Computed values

Within LDA, palladium ditelluride (PdTe₂) [P-3m1, #164] (biaxially strained by +1.5% in the (10-10) plane) is found to have an electronic DOS in a window of about ±0.2 eV centered on the Fermi energy of 0.487 states/eV per atom, an average Fermi velocity of 6.390 10⁵ m/s, an E_strain of 3.296 meV per atom and a half-trace of the in-plane stress tensor (compression negative) of 1.546 GPa. Experiment gives unstrained SnO2 (P42/mnm) a band gap of 3.5 eV (approximate). Within B3LYP, rutile tin dioxide (+3% biaxial strain in (100), no Poisson relaxation) is found to have a calculated smallest valence-to-conduction band gap at the same k-point of 2.423 eV. CdI₆Mg₂ [C2/m, #12] was studied in r²SCAN+D3(BJ), where its mean atomic volume equals 35.1 Å3/atom. Within WC, Pd₃Sn [Fm-3m, #225] is found to have an electronic DOS in a window of about ±0.2 eV centered on the Fermi energy of 0.433 states/eV per atom and an average Fermi velocity of 8.106 10⁵ m/s.